Computed values

## the gas-phase ion-pair formation e⁻ + In(NCO)2 → In(NCO)⁺ + NCO⁻ + e⁻
r2SCAN-D4//ωB97X-D3(BJ) results
remark: not checked against measurements
reaction threshold energy from thermochemistry at 0 K: 7.82 eV

## OAc⁺ (isomerized) + Li + 2e⁻ channel in electron-impact ionization of gas-phase Li(OAc)
CCSD(T)//ωB97X-D3(BJ) results
remark: not checked against measurements
reaction threshold energy from thermochemistry at 0 K: 12.92 eV

## gas-phase ion-pair formation e⁻ + Ga(hfac) → Ga⁺ + hfac⁻ + e⁻, hfac: hexafluoroacetylacetonato
B2GP-PLYP-D3(BJ)//ωB97X-D3(BJ) results
remark: not checked against measurements
reaction threshold energy from thermochemistry at 0 K: 6.61 eV

## the gas-phase dissociative ionization e⁻ + MoCl4(NCMe) → MoCl3(NCMe) + Cl⁺ + 2 e⁻, NCMe: acetonitrile
PBE0-D3(BJ)//ωB97X-D3(BJ) results
remark: not checked against measurements
reaction threshold energy from thermochemistry at 0 K: 16.41 eV